Formula; Symmetry; Theory; Result
LaMgAuZn; F-43m, cubic; r2SCAN; "orbital-resolved DOS at E_F for La 5d (eV⁻¹ per La atom) 0.93; orbital-resolved DOS at E_F for La 4f (eV⁻¹ per La atom) 0.095; orbital-resolved DOS at E_F for Au 5d (eV⁻¹ per Au atom) 0.060; orbital-resolved DOS at E_F for Zn 3d (eV⁻¹ per Zn atom) 0.008"
Ca2Pt4AuGa3; P-4m2, tetragonal; r2SCAN; "orbital-resolved DOS at E_F for Ca 3d (eV⁻¹ per Ca atom) 0.25; orbital-resolved DOS at E_F for Pt 5d (eV⁻¹ per Pt atom) 0.22; orbital-resolved DOS at E_F for Au 5d (eV⁻¹ per Au atom) 0.13; orbital-resolved DOS at E_F for Ga 4s (eV⁻¹ per Ga atom) 0.10; orbital-resolved DOS at E_F for Ga 4p (eV⁻¹ per Ga atom) 0.40"
V3Ni4Ga2; P-3m1, trigonal; r2SCAN; "orbital-resolved DOS at E_F for V 3d (eV⁻¹ per V atom) 0.75; orbital-resolved DOS at E_F for Ni 3d (eV⁻¹ per Ni atom) 0.40; orbital-resolved DOS at E_F for Ga 4s (eV⁻¹ per Ga atom) 0.006; orbital-resolved DOS at E_F for Ga 4p (eV⁻¹ per Ga atom) 0.11"
MnRhZn2; I4/mmm, tetragonal; r2SCAN; "orbital-resolved DOS at E_F for Mn 3d (eV⁻¹ per Mn atom) 0.22; orbital-resolved DOS at E_F for Rh 4d (eV⁻¹ per Rh atom) 0.36; orbital-resolved DOS at E_F for Zn 3d (eV⁻¹ per Zn atom) 0.008"
Ga3Bi; P63/mmc, hexagonal; r2SCAN; "orbital-resolved DOS at E_F for Ga 4s (eV⁻¹ per Ga atom) 0.083; orbital-resolved DOS at E_F for Ga 4p (eV⁻¹ per Ga atom) 0.29; orbital-resolved DOS at E_F for Bi 6s (eV⁻¹ per Bi atom) 0.042; orbital-resolved DOS at E_F for Bi 6p (eV⁻¹ per Bi atom) 0.42"
K3AgCd2F9; P-3m1; r2SCAN; "orbital-resolved DOS at E_F for Ag 4d (eV⁻¹ per Ag atom) 1.48; orbital-resolved DOS at E_F for Cd 4d (eV⁻¹ per Cd atom) 0.038; orbital-resolved DOS at E_F for F 2p (eV⁻¹ per F atom) 0.11"
CaGaAl; P63mc; r2SCAN; "orbital-resolved DOS at E_F for Ca 3d (eV⁻¹ per Ca atom) 0.13; orbital-resolved DOS at E_F for Ga 4s (eV⁻¹ per Ga atom) 0.011; orbital-resolved DOS at E_F for Ga 4p (eV⁻¹ per Ga atom) 0.075; orbital-resolved DOS at E_F for Al 3p (eV⁻¹ per Al atom) 0.065"
Y5Mg3; P4/mmm, tetragonal; r2SCAN; orbital-resolved DOS at E_F for Y 4d (eV⁻¹ per Y atom) 1.02
Cs3NaU2S6; C2/m, monoclinic; r²SCAN+rVV10; "orbital-resolved DOS at E_F for U 6d (eV⁻¹ per U atom) 0.056; orbital-resolved DOS at E_F for U 5f (eV⁻¹ per U atom) 0.76; orbital-resolved DOS at E_F for S 3p (eV⁻¹ per S atom) 0.030"
Th5Sn3; P63/mcm, hexagonal; r2SCAN; "orbital-resolved DOS at E_F for Th 6d (eV⁻¹ per Th atom) 0.59; orbital-resolved DOS at E_F for Th 5f (eV⁻¹ per Th atom) 0.17; orbital-resolved DOS at E_F for Sn 5s (eV⁻¹ per Sn atom) 0.006; orbital-resolved DOS at E_F for Sn 5p (eV⁻¹ per Sn atom) 0.11"
CoCuP; P4/nmm, tetragonal; r2SCAN; "orbital-resolved DOS at E_F for Co 3d (eV⁻¹ per Co atom) 0.99; orbital-resolved DOS at E_F for Cu 3d (eV⁻¹ per Cu atom) 0.19; orbital-resolved DOS at E_F for P 3p (eV⁻¹ per P atom) 0.45"
Y2Pd5Pt; Pbam; r2SCAN; "orbital-resolved DOS at E_F for Y 4d (eV⁻¹ per Y atom) 0.33; orbital-resolved DOS at E_F for Pd 4d (eV⁻¹ per Pd atom) 0.33; orbital-resolved DOS at E_F for Pt 5d (eV⁻¹ per Pt atom) 0.50"